DFT results

Calculations on a rutile hafnia(001) slab (thickness t = 4.8 Å) with PBEsol yield a conduction band minimum below the vacuum level of 2.17 eV. Experiment gives HfO2 (phase not stated) an electron affinity of 2.5 eV.
With HSE06, we obtain for a trigonal CsLiZrF₆(112̄0) slab (#149) (thickness t = 5.5 Å) a conduction band minimum below the vacuum level of 1.66 eV.